Calculated properties

When BrClHfS2 (No. 1) is calculated with LDA (remark: doubtful: it includes the strain energy of another functional's geometry), the alloy formation enthalpy from the P-1 parent compounds HfS2Br2 and HfS2Cl2 is 4.033 meV atom⁻¹.